DFT results

PET-OMAD-S (machine-learned potential) gives monoclinic Hf2Ta5N7 [C2/m, No. 12] a K0 of 290 GPa.
EAM (force field) gives monoclinic Co9Ag2Cu [Pm, No. 6] a K0 of 153 GPa.
PET-OMat-S (machine-learned potential) gives rhombohedral SnSi6C7 [R3m, No. 160] a K0 of 186 GPa.
MACE-MPA-0 (machine-learned potential) predicts that Mo3Co3Ge2Si [P-6] has a K0 of 221 GPa.
DFT-LDA gives cubic perovskite barium metatitanate a K0 of 194 GPa. When BaTiO3 (Pm-3m) is measured, the bulk modulus is 200 GPa (cubic perovskite).
SevenNet-0 (machine-learned potential) gives monoclinic ordered Mg2Sn0.5Si0.5O4 [C2/m, No. 12] a K0 of 143 GPa.
PET-OMAD-S (machine-learned potential) predicts that tetragonal ordered In0.5Ga0.5N [P-4m2, No. 115] has a K0 of 152 GPa.
MACE-MPA-0 (machine-learned potential) gives NiNaF3 [Pm-3m] a K0 of 87 GPa.